[DFT-PBE] Fe2IrNi5 (space group I4/mmm, no. 139) (remark: doubtful): density of states within about 0.2 eV of the Fermi energy = 0.802 states/eV per atom
[DFT-PBEsol] cubic perovskite lead zirconate: formation energy per atom = -2.52 eV atom⁻¹
[r2SCAN+rVV10] h-BN (space group P63/mmc), +3.6% uniaxial strain along [1-100], other dimensions held: strain energy per atom = 30.92 meV atom⁻¹, uniaxial stress σ (positive in tension) = 30.61 GPa
[DFT-PBE] GeO4Si (space group P321, no. 150), -1.6% biaxial strain in the (0001) plane: atomic volume = 16.9 Å³ per atom
[optB88-vdW] AuCTi3 (space group Pm-3m, no. 221) (remark: without LO-TO splitting): highest-frequency Γ mode without LO–TO splitting = 673 1/cm
[DFT-PBEsol] In5GaN6 (space group Cm) (remark: doubtful: it includes the strain energy of another functional's geometry): formation energy per atom = -0.10 eV atom⁻¹
[DFT-r2SCAN] Ba5MnNb4O15 (space group R-3m, no. 166): magnetic moment = 0.22 Bohr magnetons per atom
[rSCAN] Cd7S5Se2 (space group R3m): calculated bandgap energy = 1.08 eV
[DFT-PBEsol] CaO2Zn (space group R-3m, no. 166), at 12 GPa: a = 3.153 Å, lattice constant c = 14.82 Å, mass per unit volume = 5.369 g cm⁻³, mean nearest-neighbour (NN) spacing = 2.171 Å, mean bond length between the Ca site and its 6 nearest neighbours = 2.263 Å
[DFT-PBE] PZT 50/50 (space group P4/mmm, no. 123): orientationally averaged effective hole mass (harmonic average) = 0.417 m₀
[rVV10] CdS2Sn (space group P4/mmm, no. 123): mass per unit volume = 5.271 g cm⁻³, mean nearest-neighbour (NN) spacing = 2.852 Å, a = 4.038 Å, lattice constant c = 5.703 Å, mean bond length between the Cd site and its 3 nearest neighbours = 2.853 Å
[PET-OMat-S (machine-learned potential)] CoGe5Y (space group P4/mmm, no. 123): formation energy per atom = -0.24 eV atom⁻¹